DFT results

formula  space group  method  remark  formation energy [eV/atom]
monoclinic Co2Fe5  C2/m  r2SCAN  doubtful: it includes the strain energy of another functional's geometry  -0.10
rhombohedral PbLi4P2  R-3m  MACE-MPA-0 (machine-learned potential)  -  -0.39